{"formula": "pristine CaO(100) surface", "case": "reaction Ca* + ZrCl4(g) → [1 Zr in Ca's place, with 2 Cl adsorbed]* + CaCl2(g) at a top Ca atom (originally bonded to 5 O), 1.37 nm² supercell", "xc": "ωB97M-V//r²SCAN+rVV10", "remark": "not checked against measurements", "conversion-step reaction energy (negative = exothermic) [eV]": -2.60}
{"formula": "pristine CoO(100) surface", "case": "reaction Co* + MoF6(g) → [1 Mo in Co's place, with 4 F adsorbed]* + CoF2(g) at a top Co atom (originally bonded to 5 O), 1.42 nm² supercell", "xc": "rev-vdW-DF2//r²SCAN+rVV10", "remark": "not checked against measurements; its electronic state is in doubt; the new atom lies far from the old one's site", "conversion-step reaction energy (negative = exothermic) [eV]": -0.87}
{"formula": "bare rutile SnO2(110)", "case": "reaction Sn* + 2 In(CH3)3(g) → [2 In in Sn's place, with 2 CH3 adsorbed]* + Sn(CH3)4(g) at a top Sn atom (originally bonded to 5 O), 1.29 nm² cell", "xc": "RPBE//r²SCAN+rVV10", "remark": "not checked against measurements; a state may be metastable; sensitive to the slab's thickness", "conversion-step reaction energy (negative = exothermic) [eV]": -2.72}
{"formula": "pristine MnO(100) surface", "case": "reaction Mn* + AlCl3(g) → [1 Al in Mn's place, with 1 Cl adsorbed]* + MnCl2(g) at a top Mn atom (originally bonded to 5 O), 1.35 nm² supercell", "xc": "rev-vdW-DF2//r²SCAN+rVV10", "remark": "not checked against measurements", "conversion-step reaction energy (negative = exothermic) [eV]": -1.13}